First-principles data

r2SCAN molecular dynamics predicts that a primary O recoil in HfO₂ (monoclinic P2_1/c baddeleyite structure with a < b < c and β = 99°, CN = 4 (Hf), 192-atom cell, 0 K, knock-on direction [1 0.58 -0.25], 31° off aiming at a bonded neighbour, line of flight 1.0 Å from the O atom 2.8 Å in front) (remark: this method missed its lab check in oxides; from the kinematics of one head-on collision with a free atom) has a minimum Xe ion energy to give the threshold recoil (for any lasting damage) of 88.3 eV and a minimum electron energy to give the threshold recoil (for any lasting damage) of 207 keV.

r2SCAN molecular dynamics predicts that a primary S recoil in MoS₂ (2H polytype, bonded to 3 Mo, 150-atom supercell at 0 K, r2SCAN+rVV10 lattice, recoil along [-1 0.24 0.76 0.03], 38° off a bond direction, passing 0.9 Å from the S atom 3.0 Å ahead) (remark: not checked against measurements; from the kinematics of one head-on collision with a free atom) has a minimum Xe ion energy to give the threshold recoil (for any lasting damage) of 28.5 eV and a minimum electron energy to give the threshold recoil (for any lasting damage) of 217 keV.

r2SCAN molecular dynamics gives a primary Ga recoil in GaN (P6₃mc) (WZ, 4 bonds to N, 192-atom cell, 0 K, knock-on ≈3° off [0001], 3° from head-on with a bonded atom, impact parameter b = 0.1 Å to N 1.9 Å ahead) (remark: not checked against measurements; from the kinematics of one head-on collision with a free atom) a minimum Xe ion energy to give the threshold recoil (for any lasting damage) of 45.2 eV and a minimum electron energy to give the threshold recoil (for any lasting damage) of 751 keV.